r2SCAN+rVV10 shifted to the HSE06 gap run on RbP7 [Pbcm] finished: calculated absorption onset relative to the band gap = 0.67 eV, threshold energy for direct absorption of 10 per micrometer = 3.13 eV, direct absorption coefficient at 589 nm = 0.034 per μm, theoretical maximum power conversion efficiency of a 0.5 μm thick solar cell from direct absorption = 9.1 %